* gaseous GeF, name: fluorogermylidyne radical: ωB97M-V//ωB97X-D3(BJ) (remark: not checked against measurements) ionization energy without geometry relaxation 7.52 eV, IE_ad 7.43 eV, electron affinity at the fixed neutral geometry 0.81 eV, EA_ad 0.90 eV, vertical detachment energy of the anion 0.98 eV
* amorphous InGaZnO4 (cooled at 270 K/ps), O atom (bonded to 2 Ga and 2 Zn; 3.09 Å from the defect) at an O vacancy holding one H (charge -1; as H on metal; the missing O was bonded to 2 In and 2 Zn; nearest metals Zn at 1.7 Å, Zn at 1.9 Å, In at 2.7 Å, In at 2.7 Å and Ga at 3.2 Å): HSE06 on r²SCAN geometries (remark: such values missed their lab check; a learned potential made the glass; metals trap two of the electrons, and in HSE06 such forms are almost never as stable as charge +1; includes a lasting rearrangement of the glass) NQCC C_Q for ¹⁷O -2.64 MHz